At the r²SCAN+rVV10 level, a surface O atom (bonded to H and Si, and to Al of the adsorbate; donating an H bond to O; 1.5 Å below the adsorbate-free surface's top heavy atom) beside intact adsorbed Al(NMe2)3 on OH-terminated amorphous SiO2 (4.1 OH nm⁻²) (surface coverage 0.69 nm⁻²) (remark: one small patch, and a learned potential made the glass; the surface is metastable, as it has a lower form; at best metastable, as a reacted form is lower) shows a length of the O–H bond of 0.98 Å, a length of the O–Si bond of 1.74 Å, a d(O–Al_ads) of 1.87 Å and a donated H-bond length (H···O) of 1.81 Å.
At the r²SCAN+rVV10 level, a surface O atom (bonded to H and 2 Al, and to Al of the adsorbate; donating 2 H bonds to O; level with the adsorbate-free surface's top heavy atom) beside intact adsorbed AlCl on hydroxylated α-Al2O3(0001) surface with 15.3 bridging OH groups per nm² (surface coverage 0.73 nm⁻²) (remark: partly dissociated, with a bond stretched by over 18%) shows a length of the O–H bond of 0.98 Å, a shortest O–Al bond length of 1.87 Å, a d_max(O–Al) of 2.02 Å, a d(O–Al_ads) of 2.01 Å and a shortest donated H···O hydrogen-bond length of 1.98 Å.
At the r²SCAN+rVV10 level, an O atom (bonded to H and C, and to Mg of the surface; donating an H bond to O) of intact adsorbed acetylacetone (enol) on clean (100) surface of MgO (surface coverage 0.71 nm⁻²) (remark: at best metastable, as a reacted form is lower) shows a length of the O–H bond of 1.03 Å, a length of the O–C bond of 1.32 Å, an O–Mg bond length to the surface of 2.34 Å, a donated H-bond length (H···O) of 1.51 Å and a z − z(top heavy atom of the adsorbate-free surface) of 2.3 Å.
According to r²SCAN+rVV10, a surface O atom (bonded to H and Ga; donating an H bond to O; level with the surface's top heavy atom) of OH-terminated amorphous InGaZnO4 (6.9 OH nm⁻²) (remark: one small patch, and a learned potential made the glass; the surface is metastable, as it has a lower form) has a length of the O–H bond of 0.97 Å, a length of the O–Ga bond of 1.78 Å and a donated H-bond length (H···O) of 2.26 Å.